DFT results

We ran revPBE on a (100)-oriented beta-Ga2O3 surface (11.9 Å thick) (remark: doubtful: it includes the strain energy of another functional's geometry) and found that its surface energy γ is 0.4 J m⁻².
We ran DFT-LDA on a (100)-oriented ZrGeTe surface in P4/nmm, No. 129 (7.8 Å thick) (remark: doubtful: it includes the strain energy of another functional's geometry) and found that its surface energy γ is 1.4 J m⁻².
When the (100) surface of MnP in Pnma (7.7 Å film) is calculated with DFT (PBEsol), the surface energy γ is 2.9 J m⁻².
We ran DFT (PBEsol) on a (10-11)-oriented PtTe surface in R-3m, No. 166 (13.5 Å thick) and found that its surface energy γ is 0.9 J m⁻².
We ran PET-MAD-S 1.6 (machine-learned potential) on a (10-10)-oriented MoNbAs2 surface in P-3m1, No. 164 (8.6 Å thick) and found that its surface energy γ is 1.5 J m⁻².
We ran WC on a (001)-oriented FeS surface in Pnma, No. 62 (11.1 Å thick) (remark: doubtful) and found that its surface energy γ is 0.9 J m⁻².
We ran PBE+D3(BJ)+SOC on a (100)-oriented LiAuO surface in I4/mmm, No. 139 (13.8 Å thick) (remark: doubtful: it includes the strain energy of another functional's geometry) and found that its surface energy γ is 1.9 J m⁻².
We ran revPBE on the (11-20) surface of TaMoCN in P3m1 (7.3 Å film) (remark: doubtful: it includes the strain energy of another functional's geometry) and found that its surface energy γ is 2.4 J m⁻².
We ran r2SCAN meta-GGA on a (100)-oriented Co3B surface in Pnma, No. 62 (7.6 Å thick) (remark: doubtful: it includes the strain energy of another functional's geometry) and found that its surface energy γ is 2.9 J m⁻².
When the (100) surface of ZrO2 in P42/nmc (9.0 Å film) is calculated with revPBE, the surface energy γ is 1.3 J m⁻². Measurements on ZrO2 (tetragonal, P42/nmc) find a mean surface energy of 0.9 J/m² (powder, nanostructure, surface enthalpy, nanocrystalline, area from XRD crystallite size, oxide melt solution calorimetry).
We ran PET-MAD-S 1.6 (machine-learned potential) on a (11-20)-oriented ordered In0.25Ga0.25Al0.5Sb surface in R3m, No. 160 (8.8 Å thick) and found that its surface energy γ is 0.6 J m⁻².
When the (110) surface of stishovite (SiO2) in P42/mnm (8.8 Å film) is calculated with PBE+D3(BJ) (remark: doubtful: it includes the strain energy of another functional's geometry), the surface energy γ is 1.9 J m⁻². Measurements on SiO2 (phase not stated) find a mean surface energy of 0.3 J/m².
When the (100) surface of HfTiN in Pmn21 (4.7 Å film) is calculated with DFT (PBEsol), the surface energy γ is 2.7 J m⁻².
When the (010) surface of YCoC2 in Amm2 (9.0 Å film) is calculated with DFT (PBE), the surface energy γ is 2.3 J m⁻².
When the (100) surface of CSi2 in Imm2 (9.7 Å film) is calculated with non-SCC DFTB (tight binding), the surface energy γ is 1.6 J m⁻².
We ran DFT-LDA on the (11-20) surface of ScZnAlO4 in R3m (6.4 Å film) and found that its surface energy γ is 1.4 J m⁻².
We ran RPBE on a (11-20)-oriented ordered In0.5Ga0.5N surface in P3m1, No. 156 (10.1 Å thick) (remark: doubtful: it includes the strain energy of another functional's geometry) and found that its surface energy γ is 1.1 J m⁻².
We ran DFT (PBEsol) on a (100)-oriented ordered GaP0.8Sb0.2 surface in I-4m2, No. 119 (7.9 Å thick) and found that its surface energy γ is 0.7 J m⁻².
We ran MACE-MPA-0 (machine-learned potential) on a (010)-oriented NiNbO4 surface in P2/c, No. 13 (10.9 Å thick) and found that its surface energy γ is 0.9 J m⁻².
When the (11-20) surface of GaAlO3 in R-3 (4.9 Å film) is calculated with revPBE+D3(BJ) (remark: doubtful: it includes the strain energy of another functional's geometry), the surface energy γ is 2.0 J m⁻².
We ran PET-OMat-S (machine-learned potential) on a (010)-oriented ordered Cs0.5Rb0.5LuSe2 surface in C2/m, No. 12 (10.4 Å thick) and found that its surface energy γ is 0.4 J m⁻².
We ran DFT (PBE) on a (100)-oriented ordered Sn0.5Ge0.5O2 surface in Cmmm, No. 65 (12.9 Å thick) (remark: doubtful: it includes the strain energy of another functional's geometry) and found that its surface energy γ is 0.9 J m⁻².
We ran vdW-DF-C09 on a (001)-oriented W2MoSi6 surface in C222, No. 21 (19.8 Å thick) (remark: doubtful: it includes the strain energy of another functional's geometry) and found that its surface energy γ is 2.5 J m⁻².
When a (100)-oriented ordered Sr0.5Ca0.5TiO3 surface in I-42m, No. 121 (8.1 Å thick) is calculated with rigid-ion Morse (force field), the surface energy γ is 1.6 J m⁻².
We ran DFT (PBEsol) on a (001)-oriented HfO2 surface in Pbca, No. 61 (5.0 Å thick) and found that its surface energy γ is 1.7 J m⁻².
We ran MEAM (force field) on a (010)-oriented FeCoNi surface in Imm2, No. 44 (3.5 Å thick) and found that its surface energy γ is 2.1 J m⁻².
When the (111) surface of Au in Fm-3m (11.8 Å film) is calculated with EAM (force field), the surface energy γ is 0.5 J m⁻². When Au (Fm-3m) is measured, the mean surface energy is 1.41 J/m² (at melting point, in vacuum, zero creep).
When the (001) surface of rock-salt LaP in Fm-3m (15.1 Å film) is calculated with DFT (PBE), the surface energy γ is 0.6 J m⁻².
When a (11-20)-oriented ordered In0.25Ga0.25Al0.5P surface in R3m, No. 160 (3.9 Å thick) is calculated with DFT (PBEsol), the surface energy γ is 0.7 J m⁻².
We ran EAM (force field) on a (100)-oriented PdNi surface in C2/m, No. 12 (17.4 Å thick) and found that its surface energy γ is 1.6 J m⁻².
When a (010)-oriented PbHfS3 surface in Pnma, No. 62 (5.7 Å thick) is calculated with DFT (PBE), the surface energy γ is 0.5 J m⁻².
When a (100)-oriented D022 TiAl3 surface in I4/mmm, No. 139 (5.7 Å thick) is calculated with PET-OMat-S (machine-learned potential), the surface energy γ is 1.7 J m⁻².